Calculated properties

| Compound | Symmetry | Method | Remark | Average distance d_avg from Cd to the 12 nearest atoms [Å] |
|---|---|---|---|---|
| Cd2ZnFe9 | Cmmm | PBEsol | doubtful | 2.694 |